Simulation summary

[DFT-PBEsol] tetragonal Ti3ZrGe2 (100) (I4mm, No. 107), thickness t = 7.4 Å: surface energy σ = 2.24 J m-2
[PET-OMAD-S (machine-learned potential)] orthorhombic LiRbBr2 (Immm, No. 71): polycrystalline shear modulus in the Voigt-Reuss-Hill approximation = 5.93 GPa, Hill-averaged Young's modulus = 15.89 GPa, Poisson's ratio (Voigt–Reuss–Hill average) = 0.340, v_L (polycrystal) = 2.673 km/s, transverse sound velocity v_t of the polycrystalline aggregate = 1.316 km/s, θ_D^el = 140.7 K
[DFT-r2SCAN] hexagonal Zn3Pd2PtZr3 (10-10) (P-62m, No. 189), thickness t = 18.5 Å: DOS within ~0.2 eV of E_F = 0.694 states/eV per atom
[r2SCAN+rVV10] tetragonal Cr3Mo2Ta3N4 (P4mm, No. 99), neutral antisite Mo on the Cr sublattice (14-fold site), 48-atom host supercell, chemical potentials taken from the elemental phases: ΔE_f = 0.10 eV
[PET-OMat-S (machine-learned potential)] hexagonal Ni3Co4 (P6_3/m, No. 176) (remark: without LO-TO splitting): top zone-centre optical mode = 282 cm-1
[optB88-vdW] tetragonal Ir2HfSc (110) (P4/mmm, No. 123), thickness t = 4.4 Å (remark: doubtful): DOS within ~0.2 eV of E_F = 0.599 states/eV per atom
[DFT-PBEsol] rhombohedral BiNi2Sc2Sb (R3m, No. 160): bulk elastic modulus = 108 GPa
[PET-OMat-S (machine-learned potential)] monoclinic AlGaInN3 (Cc, No. 9), Cd incorporated on the In sublattice, 1 in every 6 substituted: substitution energy = 1.40 eV
[EAM (force field)] Ni7PdPt8 (I4/mmm), middle pair: defect pairing energy (negative when pairing is favourable) = -0.046 eV
[DFT-HSE06] CrLaAs2, (11-20)-oriented slab, around 8 Å in thickness, indices relative to the ordered structure's axes, outermost La exchanged for Y: electron work function = 3.78 eV
[r2SCAN+SOC] tetragonal Pt3Rh2 (110) (I4/mmm, No. 139), thickness t = 7.7 Å: electron work function = 5.44 eV
[DFT-HSE06] In2GaAsSb2 (I-4m2), (100) surface, 6.6 Å film: ionization energy = 4.91 eV